First-principles data

When Sc3PtGa2Al3 [No. 189] is calculated with DFT (r2SCAN), the mean interband ε2 from 800 to 2500 nm is 28. We ran DFT (r2SCAN) on Mg2Au3In [No. 123] and found that its mean interband ε2 from 800 to 2500 nm is 57. We ran DFT (r2SCAN) on PdAl3 [Pnma] and found that its mean interband ε2 from 800 to 2500 nm is 23. When Ti2Al4C5 [No. 166] is calculated with DFT (r2SCAN), the mean interband ε2 from 800 to 2500 nm is 11. When La3Ni2Sn3 [Cmcm] is calculated with DFT (r2SCAN), the mean interband ε2 from 800 to 2500 nm is 26. We ran DFT (r2SCAN) on WFeNi2 [No. 139] and found that its mean interband ε2 from 800 to 2500 nm is 37. We ran DFT (r2SCAN) on Nd2Ru3Ge5 [No. 72] and found that its mean interband ε2 from 800 to 2500 nm is 29. We ran DFT (r2SCAN) on DySe2 [No. 129] and found that its mean interband ε2 from 800 to 2500 nm is 0.82.